| Crystal | Space group | Theory | Result |
|---|---|---|---|
| In2 Ni3 Sn1 | P6/mmm | PBEsol + SOC | plasma frequency 4.9 eV; Fermi velocity v_F (rms) 0.47 ×10⁶ m/s; sum of the spin-up and spin-down DOS at the Fermi energy 0.68 per eV per atom; total e–ph coupling constant 0.20; transport e-ph coupling strength (λ_tr) 0.21; phonon energy ħω where cumulative λ_tr(ω) reaches λ_tr/2 17 meV |
| Mg2Rh4AlGe | P4/mmm | r2SCAN meta-GGA | a-axis plasma energy 4.8 eV; Drude plasma energy ħω_p in the c direction 4.5 eV |
| Ge2 Zn2 Zr1 | Cmcm | r2SCAN meta-GGA | a-axis plasma energy 4.1 eV; b-axis plasma energy 2.8 eV; Drude plasma energy ħω_p in the c direction 4.1 eV |
| Al3 Au1 La1 | I4mm | PBEsol + SOC | plasma frequency 4.0 eV; Fermi velocity v_F (rms) 0.71 ×10⁶ m/s; sum of the spin-up and spin-down DOS at the Fermi energy 0.24 per eV per atom; total e–ph coupling constant 0.20; transport e-ph coupling strength (λ_tr) 0.20; phonon energy ħω where cumulative λ_tr(ω) reaches λ_tr/2 13 meV |